First-principles data

rev-vdW-DF2//r2SCAN+rVV10 predicts that the reaction O-H* + Hf(NEtMe)4 → O-Hf(NEtMe)3* + HNEtMe (Hf(NEtMe)4 = tetrakis(ethylmethylamido)hafnium) at a full inhibitor layer of butylphosphonic acid (bound by BuPO3H2 + OH* → PC4H10O3* + H2O; 3.4 per nm²) on non-crystalline SiO2 with 4.1 surface OH groups per square nanometer (1.45 nm² cell) (remark: not checked against measurements; from a constrained structure, not a true saddle; one patch of a glass that a learned potential made; the slab has a lower form) has a transition-state energy (relative to the separated reactants) of 4.95 eV and an activation barrier (from the adsorbed state) of 5.85 eV. r2SCAN+rVV10 predicts that the reaction [C4H4N]* + MoO2Cl2 → Cl* + [C4H4N]MoO2Cl at a full inhibitor layer of pyrrole (bound by pyrrole + OH* → C4H4N* + H2O; 2.7 per nm²) on non-crystalline Al2O3 with 7.2 surface OH groups per square nanometer (1.11 nm² cell) (remark: not checked against measurements; one patch of a glass that a learned potential made; the slab has a lower form) has a transition-state energy (relative to the separated reactants) of 0.19 eV, an activation barrier (from the adsorbed state) of 1.25 eV and a reaction energy (from the separated reactants to the separated products) of 0.30 eV. r2SCAN+rVV10 gives the reaction MoOCl4 → MoOCl3* + Cl* at a full inhibitor layer of butylphosphonic acid (bound by BuPO3H2 → PC4H10O3* + ½ H2; 5.4 per nm²) on W(110) (clean surface) (1.48 nm² cell) (remark: not checked against measurements; the inhibitors move aside, over an unknown barrier; the top may be a constrained point on the way into the layer) a transition-state energy (relative to the separated reactants) of -1.12 eV. r2SCAN+rVV10 predicts that the reaction [C2H3O2]* + Ru(EtCp)2 → EtCp* + [C2H3O2]Ru(EtCp)* (Ru(EtCp)2 = bis(ethylcyclopentadienyl)ruthenium) at a full inhibitor layer of acetic acid (bound by AcOH → C2H3O2* + ½ H2; 7.6 per nm²), less one molecule per cell, on Ru(0001) (clean surface) (1.57 nm² cell) (remark: not checked against measurements; from a constrained structure, not a true saddle) has a transition-state energy (relative to the separated reactants) of 4.00 eV and an activation barrier (from the adsorbed state) of 4.65 eV. rev-vdW-DF2//r2SCAN+rVV10 predicts that the reaction N-H* + MoOF4 → N-MoF4(OH)* on a-Si3N4 with 4.3 NH2/nm² and 4.3 NH/nm² (1.16 nm² cell) (remark: r2SCAN+rVV10 missed its lab check on barriers; a higher saddle may lie on the way; its edge-sharing tetrahedra may be unusually reactive; one patch of a glass that a learned potential made; the saddle may be that of another motion; the slab has a lower form) has a transition-state energy (relative to the separated reactants) of -0.10 eV. optB88-vdW//r2SCAN+rVV10 predicts that the reaction [I]* + HfCl4 → Cl* + [I]HfCl3* at a full inhibitor layer of iodoethane (bound by EtI → C2H5* + I*; 1.7 per nm²), less one molecule per cell, on non-crystalline HfO2 with 6.7 surface OH groups per square nanometer (1.19 nm² cell) (remark: not checked against measurements; one patch of a glass that a learned potential made) has a transition-state energy (relative to the separated reactants) of -0.35 eV, an activation barrier (from the adsorbed state) of 1.99 eV and a reaction energy (from the separated reactants to the separated products) of 0.16 eV. optB88-vdW//r2SCAN+rVV10 predicts that the reaction [C2H2N3]* + Ru(tmm)(CO)3 → [C2H2N3]Ru(tmm)(CO)2* + CO (Ru(tmm)(CO)3 = tricarbonyl(trimethylenemethane)ruthenium) at a full inhibitor layer of 1,2,4-triazole (bound by triazole → C2H2N3* + ½ H2; 5.6 per nm²) on clean TiN (100) facet (1.78 nm² cell) (remark: not checked against measurements; its electronic state is in doubt) has a transition-state energy (relative to the separated reactants) of 0.41 eV and an activation barrier (from the adsorbed state) of 1.15 eV. r2SCAN+rVV10 gives the reaction [CH3S]* + Hf(NMe2)4 → NMe2* + [CH3S]Hf(NMe2)3 (Hf(NMe2)4 = tetrakis(dimethylamido)hafnium) at a full inhibitor layer of methanethiol (bound by MeSH → CH3S* + ½ H2; 6.1 per nm²) on Cu(111) (clean surface) (1.48 nm² cell) (remark: not checked against measurements; a lower path may exist; an unconfirmed saddle) a transition-state energy (relative to the separated reactants) of 1.50 eV and an activation barrier (from the adsorbed state) of 2.17 eV. RPBE//r2SCAN+rVV10 gives the reaction Ru(dmbd)(CO)3 → Ru(dmbd)(CO)2* + CO* (Ru(dmbd)(CO)3 = tricarbonyl(2,3-dimethylbutadiene)ruthenium) on Mo(110), with half a layer of O in threefold hollows (2×1) (1.12 nm² cell) (remark: r2SCAN+rVV10 missed its lab check on barriers) a transition-state energy (relative to the separated reactants) of 0.89 eV. r2SCAN+rVV10 gives the reaction Si-CH3 + HF → Si-F + CH4 of one molecule with one Si-CH3 bond in carbon-doped oxide (SiCOH) with one CH3 per Si (amorphous Si22C22O33H66 model) (at one 1.86 Å bond picked for a low transition state, with the attacked Si bonded to 2 O and 2 C, and the leaving C to 3 H and 1 Si at angles of 110°, 111° and 112° to the bond) (remark: barely checked against measurements; the glass is a bond-switching model; probably about 0.2 eV too low, to judge by coupled cluster on molecules) a transition-state energy (relative to the free gas and the empty glass) of 1.22 eV and an activation barrier (from the molecule's lowest state beside the bond) of 1.75 eV. HSE06-D3(BJ)//r2SCAN+rVV10 predicts that the reaction O-H* + Ti(NMe2)4 → O-Ti(NMe2)3* + HNMe2 (Ti(NMe2)4 = tetrakis(dimethylamido)titanium) at a full inhibitor layer of bis(dimethylamino)dimethylsilane (bound by SiMe2(NMe2)2 + H* → SiC4H12N* + C2H7N; 2.0 per nm²), less one molecule per cell, on non-crystalline TiO2 with 4.1 surface OH groups per square nanometer (1.46 nm² cell) (remark: not checked against measurements; an unconfirmed saddle; one patch of a glass that a learned potential made) has a transition-state energy (relative to the separated reactants) of -0.86 eV and an activation barrier (from the adsorbed state) of 0.76 eV. rev-vdW-DF2//r2SCAN+rVV10 predicts that the reaction [C2H5O]* + Ru(EtCp)2 → EtCp* + [C2H5O]Ru(EtCp) (Ru(EtCp)2 = bis(ethylcyclopentadienyl)ruthenium) at a full inhibitor layer of ethanol (bound by EtOH + OH* → C2H5O* + H2O; 4.5 per nm²), less one molecule per cell, on hydroxylated (-111) surface of monoclinic ZrO2, with 4.5 bridging OH groups per nm² (1.33 nm² cell) (remark: not checked against measurements; a higher saddle may lie on the way; from a constrained structure, not a true saddle; the constraint may raise the top) has a transition-state energy (relative to the separated reactants) of 3.11 eV and an activation barrier (from the adsorbed state) of 3.84 eV. PBE0-D3(BJ) on r2SCAN+rVV10 geometries gives the reaction P=O + H2O → P(OH)-OH of one molecule with one P=O bond in B/P co-doped amorphous silica (3 B and 2 P per 14 Si, Si28B6P4O75 supercell) (mean over 3 typical bonds) (remark: barely checked against measurements; the glass is a bond-switching model; probably about 0.2 eV too low, to judge by coupled cluster on molecules) a transition-state energy (relative to the free gas and the empty glass) of 1.00 eV. HSE06-D3(BJ)//r2SCAN+rVV10 gives the reaction O-H* + Mo(NtBu)2(NMe2)2 → O-Mo(NtBu)(NHtBu)(NMe2)2* (Mo(NtBu)2(NMe2)2 = bis(tert-butylimido)bis(dimethylamido)molybdenum) on non-crystalline Ta2O5 with 4.7 surface OH groups per square nanometer (1.27 nm² cell) (remark: r2SCAN+rVV10 missed its lab check on barriers; crowded by its periodic images; one patch of a glass that a learned potential made; the slab has a lower form) a transition-state energy (relative to the separated reactants) of -1.36 eV. rev-vdW-DF2 on r2SCAN+rVV10 geometries predicts that the reaction Si-CH3 + H2 → Si-H + CH4 of one molecule with one Si-CH3 bond in a-SiCN:H with 39 at.% H (modeled as Si36N22C28H54) (at one 1.87 Å bond picked as typical, with the attacked Si bonded to 2 N and 2 C, and the leaving C to 3 H and 1 Si at angles of 107°, 111° and 115° to the bond) (remark: barely checked against measurements; the glass is a bond-switching model; other bonds change too; probably about 0.2 eV too low, to judge by coupled cluster on molecules) has a transition-state energy (relative to the free gas and the empty glass) of 2.79 eV and an activation barrier (from the molecule's lowest state beside the bond) of 2.87 eV. r2SCAN+rVV10 predicts that the reaction [C4H9S]* + HfCl4 → Cl* + [C4H9S]HfCl3 at a full inhibitor layer of butanethiol (bound by BuSH + OH* → C4H9S* + H2O; 5.6 per nm²) on Cu2O(100) slab with 5.6 bridge-bonded OH per nm² (native Cu oxide model) (1.43 nm² cell) (remark: not checked against measurements; from a constrained structure, not a true saddle) has a transition-state energy (relative to the separated reactants) of 3.16 eV and an activation barrier (from the adsorbed state) of 3.50 eV.